Simulation summary

| Formula | Case | Functional | Remark | Total adsorption energy of the two co-adsorbed reactants (negative for exothermic adsorption) [eV] | net energy change from isolated reactants to isolated products [eV] |
|---|---|---|---|---|---|
| a-SiO2 surface with OH coverage of 4.1 nm⁻² | etch step (*O)2SiF2 + H2O(g) + H2O(g) → (*O)SiF2(OH) + *OH + H2O(g) (H2O breaking the Si-O back bond, with a second H2O as the proton's relay; once the site has reacted with 1 HF), Si center, neighbors before reaction F (1.57 Å), F (1.58 Å), O (1.60 Å) and O (1.61 Å), scission of the 1.61 Å bond, 1.45 nm² cell | HSE06-D3(BJ)//r2SCAN+rVV10 with a CCSD(T) cluster correction | not checked against measurements; one patch of a glass that a learned potential made; one site of one small amorphous model; the surface is metastable, as it has a lower form | -1.36 | -0.42 |